Simulation summary

At the HSE06 level, a neutral Cs vacancy defect in PdCs2TeO6 (space group P-3m1) (pure-element reservoirs, 30-atom supercell) (remark: doubtful: it includes the strain energy of another functional's geometry) shows a defect formation enthalpy ΔH_f of 6.07 eV.
According to HSE12s, the (100) surface of Ag2AlBO4 (space group I-4) (9.6 Å film) has an electron affinity (EA) of 3.74 eV.
At the r²SCAN level, a neutral Ni-on-Pd antisite in strontium palladium nickel antimonide (SrPdNiSb2) (space group P4/nmm) (30 atoms per supercell) shows an average outward relaxation of the first-neighbor shell around the defect of -0.096 angstrom and a maximum host-atom displacement of 0.251 angstrom.
At the HSE06 level, a (110)-oriented surface of CuAsO4 (space group I4_1md) (t_film = 6.7 Å) shows an electron affinity (EA) of 7.43 eV.
At the MS-B86bl level, a neutral S-on-Mg antisite in Mg2CrCo3S8 (space group R-3m) (28-atom cell, from the pure elements) (remark: not the ground state; doubtful: it includes the strain energy of another functional's geometry) shows a defect formation enthalpy ΔH_f of 4.61 eV.
According to MACE-MPA-0+D3(BJ) (machine-learned potential), cadmium metastannate (CdSnO3) (space group Pnma) has a V/N of 12.3 Å^3/atom.
At the r²SCAN level, a (110)-oriented surface of titanium tantalum niobium carbide (Ti2TaNbC4) (space group P4mm) (t_film = 11.0 Å) shows a work function Φ of 3.70 eV.
At the r²SCAN level, a (110)-oriented surface of Ni2LaGeSb (space group P4/nmm) (t_film = 4.3 Å) shows a surface energy per unit area of 1.10 J/m².